Simulation summary

Formula	Symmetry	System	Method	Result
BeBrCl	Pbam	-2% uniaxial strain along [001]	PBE+D3(BJ)	maximum distance from Br to its first-shell neighbors 2.182 Å; avg. transverse strain εT 0.424 %
TiF2Br2	Cmmm	-1% biaxial strain in the (010) plane	PBE+D3(BJ)	maximum distance from Br to its first-shell neighbors 2.409 Å; lattice strain perpendicular to the (010) planes 0.238 %